Computed values

Compound  Symmetry  Case  Functional  Remark  Result
an extra Au atom in fluorosilicate glass (SiOF) with 7% F  -  charge 0, mean over cells' lowest sites  r2SCAN  the glass is a bond-switching model  electrons lost by Au according to Bader charge analysis 0.03 e; total spin moment M_tot 1 μB
vanadium nitride (VN)  #187  vacancy-mediated migration of gold, V-site substitutional–vacancy pair, vacancy also on the V site  r2SCAN  a structure wasn't relaxed in its final electronic state  Bader charge on Au in the most stable configuration 0.37 e; Au magnetic moment in the lowest-energy configuration 0.02 μB; relaxation volume Ω_rel of the lowest-energy state 6.2 Å^3; minimum Au-N distance in the ground state 2.05 Å